Simulation summary

With r²SCAN, we obtain for Sc₂AsP (P6₃/mmc, hexagonal) a modulus of rigidity of 65.5 GPa, a modulus of elasticity of 160 GPa, a lateral contraction ratio ν of 0.22, a calculated density of 4.08 g/cm³, a bulk modulus B of 96.7 GPa and an elastic anisotropy (universal index) of 0.11.

Calculations on Na2B2O4(OH)4·6H2O (P-1) with GW (G0W0@r²SCAN) yield a calculated minimum direct energy gap of 8.56 eV, a Z_VBM of 0.81 and a Z(CBM) of 0.84.

Calculations on SrCuIn₄ (Cmcm, orthorhombic) with r²SCAN yield a worst-axis ρ0λ of 20.2 ×10⁻¹⁶ Ω m².

With r²SCAN, we obtain for TaIrGa (P6̄2m, hexagonal) (remark: metallic, and in good metals electrons carry most of the heat) an electronic thermal conductivity from the Wiedemann–Franz law at 300 K of 11 W/(m·K), a bulk/shear modulus ratio of 2.20, a longitudinal elastic wave velocity (vl) of 4.95 km/s, a vt of 2.63 km/s, a Debye-averaged speed of sound of 2.94 km/s, a ΘD of 352 K and a minimum lattice thermal conductivity of 0.92 W/(m·K).

Calculations on Cs₂CuCdCl₆ (I4/mmm, tetragonal) with r²SCAN+rVV10 yield an E_hull of 15 meV per atom, a cohesion energy of 3.15 eV per atom and a calculated density of 4.05 g/cm³.

With r²SCAN, we obtain for Zr2Ni4GaSb (P-3m1) a Ga 4p electron count per atom (filled states) of 2.6, a Ga 4p-band center vs. EF (occupied states) of -3.12 eV, a Sb 5s electron count per atom (filled states) of 1.5, a Sb 5s-band center vs. EF (occupied states) of -10.88 eV, a Sb 5p electron count per atom (filled states) of 3.7 and a Sb 5p-band center vs. EF (occupied states) of -4.42 eV.

Calculations on Mg₇Ag (I4/mmm, tetragonal) with r²SCAN yield a Mg–Ag nearest-neighbor distance of 3.02 Å and a nearest-neighbour spacing d(Mg–Mg) of 3.02 Å.

Calculations on C₁₄H₁₀F₆N₂ (P1̄, triclinic) with r²SCAN+rVV10 yield an energy offset between the first and second valence bands of 0.00 eV.